Calculated properties

According to GGA-PBEsol, ScYS₃ in R3c, No. 161 has a bulk modulus of 79 GPa. At the PBEsol on HSE06 bands + SOC level, ordered Sc₀.₅Al₀.₅N in P4̄m2, No. 115 ((110) plane strained biaxially by -1%) (remark: doubtful) shows an electron mobility at 300 K (mean over directions) of 334.8 cm²/(V s), an electron mobility at 300 K (in the strained plane, on average) of 328.1 cm²/(V s) and an electron mobility at 300 K (normal to the strained plane) of 348.2 cm²/(V s). According to r2SCAN+D3(BJ), In₂Si₂O₇ in C2/m, No. 12 (+1% uniaxial deformation along [001]) has an energy relative to the unstrained cell of 0.575 meV/atom and a uniaxial stress, positive in tension of 1.564 GPa. According to r²SCAN, Sc₃Ru₂Al in P4/mmm, No. 123 has a lattice constant a of 3.263 Å, a lattice constant c of 9.800 Å, a density of 5.791 g/cm³ and a mean distance to the nearest neighbour of 2.774 Å.